Simulation summary

r2SCAN+rVV10 predicts that a film of TeO3(11-20) on CdZnTe2(100) [zincblende (110)] has a separation work of 1.38 J/m2, a shortest nearest-neighbor distance across the interface of 1.87 Å and an interface dipole barrier of 1.86 eV.
r2SCAN+rVV10 gives a film of Cu(111) on LuPO4(100) (remark: this method failed a lab check: work of separation) a separation work of 0.78 J/m2.
r2SCAN+rVV10 gives the Ag(111)–CaWO4(001) (scheelite type) interface (remark: this method failed a lab check: a work of adhesion's change between two substrates) an ideal work of separation (W_sep) of 0.49 J/m2, a min(W_sep, 2γ_metal) of 0.49 J/m2 and a contact angle of 127 deg.
r2SCAN+rVV10 gives P4/nmm AcOBr(001) on P-4m2 InGaSb2(001) [zincblende (100)] a separation work of 0.48 J/m2, a shortest nearest-neighbor distance across the interface of 2.97 Å and an interface dipole barrier of -0.14 eV.
r2SCAN+rVV10 gives a film of Tl(10-11) on MoGe2(001) a separation work of 1.91 J/m2, a shortest nearest-neighbor distance across the interface of 2.88 Å and a contact potential difference Φ(film) − Φ(substrate) of -0.64 eV.
r2SCAN+rVV10 predicts that the Rh(001)–CdF2(111) (fluorite type) interface (remark: this method failed a lab check: a work of adhesion's change between two substrates) has an ideal work of separation (W_sep) of 0.93 J/m2, a min(W_sep, 2γ_metal) of 0.93 J/m2 and a contact angle of 134 deg.
r2SCAN+rVV10 predicts that a film of YZn(110) on PdCoO2(01-12) has a separation work of 3.16 J/m2, a shortest nearest-neighbor distance across the interface of 2.12 Å and a contact potential difference Φ(film) − Φ(substrate) of -1.37 eV.
r2SCAN+rVV10 predicts that RuAl(110) on ScPO4(100) (zircon structure) (remark: this method failed its lab check) has an ideal work of separation (W_sep) of 0.65 J/m2, a min(W_sep, 2γ_metal) of 0.65 J/m2 and a contact angle of 139 deg.
r2SCAN+rVV10 predicts that a film of Cu(100) on NiGe(001) has a separation work of 2.74 J/m2, a shortest nearest-neighbor distance across the interface of 2.29 Å and a contact potential difference Φ(film) − Φ(substrate) of 0.04 eV.
r2SCAN+rVV10 gives a film of CdTe(110) on Pr2O2Se(01-11) a separation work of 0.37 J/m2, a shortest nearest-neighbor distance across the interface of 2.27 Å and an interface dipole barrier of 0.84 eV.
r2SCAN+rVV10 predicts that a film of ErMg(100) on PtP2(100) (remark: this method failed a lab check: work of separation) has a separation work of 3.49 J/m2.
r2SCAN+rVV10 gives I4/mcm Ta5Si3(110) on Pm-3m RbCaF3(110) (remark: this method failed a lab check: work of separation) a separation work of 1.50 J/m2.
r2SCAN+rVV10 gives a film of Ta2AlC(0001) on ZrGeTe4(010) (remark: this method failed a lab check: work of separation) a separation work of 2.35 J/m2.
r2SCAN+rVV10 gives the Sn(100)–LaAlO3(10−14) (rhombohedral perovskite type) interface (remark: this method failed a lab check: a work of adhesion's change between two substrates) an ideal work of separation (W_sep) of 0.78 J/m2, a min(W_sep, 2γ_metal) of 0.78 J/m2 and a contact angle of 72 deg.
r2SCAN+rVV10 gives Pbcn MgNb2O6(010) on Fm-3m ZrO2(110) a separation work of 1.86 J/m2, a shortest nearest-neighbor distance across the interface of 1.88 Å and an interface dipole barrier of 1.90 eV.
r2SCAN+rVV10 predicts that a film of trigonal Si3N4(10-10) on TiO2(112) [I41/amd] has a separation work of 2.23 J/m2, a shortest nearest-neighbor distance across the interface of 1.65 Å and an interface dipole barrier of 1.43 eV.
r2SCAN+rVV10 predicts that a film of PbSe(111) on Er2O2Se(0001) has a separation work of 0.29 J/m2, a shortest nearest-neighbor distance across the interface of 2.85 Å and an interface dipole barrier of 0.01 eV.
r2SCAN+rVV10 gives Mg(0001) on AlN(10−10) (wurtzite structure) (remark: this method failed its lab check) an ideal work of separation (W_sep) of 1.54 J/m2, a min(W_sep, 2γ_metal) of 1.33 J/m2 and a contact angle of 0 deg.
r2SCAN+rVV10 gives a film of LaSF(001) on tetragonal GeO2(100) a separation work of 0.26 J/m2, a shortest nearest-neighbor distance across the interface of 3.11 Å and an interface dipole barrier of -0.17 eV.
r2SCAN+rVV10 gives R3m InSe(0001) on P-3m1 Nd2O2Se(0001) a separation work of 0.44 J/m2, a shortest nearest-neighbor distance across the interface of 3.35 Å and an interface dipole barrier of -0.23 eV.
r2SCAN+rVV10 gives Fm-3m Ir(111) on P-6m2 InSe(0001) (remark: this method failed a lab check: work of separation) a separation work of 0.85 J/m2.
r2SCAN+rVV10 gives CuPd(110) on Pd-ended PdCoO2(0001) (delafossite structure) an ideal work of separation (W_sep) of 4.15 J/m2, a min(W_sep, 2γ_metal) of 3.90 J/m2, a contact angle of 0 deg and an interfacial distance of 2.11 Å.
r2SCAN+rVV10 predicts that a film of RuO2(110) on RuTe2(100) (remark: this method failed a lab check: work of separation) has a separation work of 1.52 J/m2.
r2SCAN+rVV10 gives Pt(111) on TiO2-ended BaTiO3(001) (cubic perovskite structure) (remark: this method failed a lab check: a work of adhesion's change between two substrates) an ideal work of separation (W_sep) of 1.36 J/m2, a min(W_sep, 2γ_metal) of 1.36 J/m2 and a contact angle of 111 deg.
r2SCAN+rVV10 gives the Zr(0001)–BaF2(111) (fluorite type) interface (remark: this method failed a lab check: a work of adhesion's change between two substrates) an ideal work of separation (W_sep) of 0.81 J/m2, a min(W_sep, 2γ_metal) of 0.81 J/m2 and a contact angle of 126 deg.
r2SCAN+rVV10 gives a film of Pt3Ge(101) on BaGeO3(001) (remark: this method failed a lab check: work of separation) a separation work of 1.16 J/m2.
r2SCAN+rVV10 predicts that a film of Pt2Te3(0001) on SnSe2(0001) (remark: this method failed a lab check: work of separation) has a separation work of 0.34 J/m2.
r2SCAN+rVV10 gives the Pt(001)–HfO2(111) (baddeleyite structure) interface (remark: this method failed a lab check: a work of adhesion's change between two substrates) an ideal work of separation (W_sep) of 1.34 J/m2, a min(W_sep, 2γ_metal) of 1.34 J/m2 and a contact angle of 118 deg.
r2SCAN+rVV10 predicts that a film of FeAl3Si2(001) on ScSb(100) has a separation work of 1.66 J/m2, a shortest nearest-neighbor distance across the interface of 2.76 Å and a contact potential difference Φ(film) − Φ(substrate) of 0.44 eV.
r2SCAN+rVV10 gives a film of NaBiO3(0001) on NiPS3(001) a separation work of 0.35 J/m2, a shortest nearest-neighbor distance across the interface of 3.05 Å and an interface dipole barrier of -0.38 eV.
r2SCAN+rVV10 predicts that a film of Ni3S2(10-11) on ZrN(100) has a separation work of 1.96 J/m2, a shortest nearest-neighbor distance across the interface of 1.94 Å and a contact potential difference Φ(film) − Φ(substrate) of 2.54 eV.
r2SCAN+rVV10 gives Pm-3m PbTiO3(100) on Fm-3m MgO(100) a separation work of 0.80 J/m2, a shortest nearest-neighbor distance across the interface of 1.89 Å and an interface dipole barrier of 0.50 eV.